Calculated properties

With HSE06, we obtain for C on O's site next to W on Hf's site in HfZrO4 (space group Pc) (polar orthorhombic phase, Hf and Zr in alternate (001) planes, charge +1, spin 1/2, on the O site with 2 Hf and 1 Zr at a mean 2.11 Å, about C1 symmetry, nucleus: Zr with 6 O at 2.03 to 2.26 Å and 1 C at 2.36 Å, 2.36 Å from the atom with the most spin) (remark: hardly checked against measurements for such a metal; this charge is never the stable one; the isotropic part is numerically unsure by about 3 MHz; the isotropic part lacks core polarization) a ⁹¹Zr hyperfine interaction tensor eigenvalue closest to zero of 2.39 MHz, a ⁹¹Zr hyperfine interaction tensor eigenvalue of second-largest magnitude of 3.79 MHz and a zirconium-91 principal hyperfine coupling (largest in magnitude) of 4.17 MHz.